Calculated properties

CsLa2I7 (Cmmm)
functional: r2SCAN+rVV10
shear modulus G: 7 GPa
Young's modulus: 18 GPa